Calculated properties

Within PET-OMat-S (machine-learned potential), InGaSeS (Ima2) (remark: doubtful: the cell and its end members may not have kept one structure) is found to have an enthalpy of mixing ΔH_mix from the I4/mcm end members InGaSe2 and InGaS2 of 3.312 meV per atom.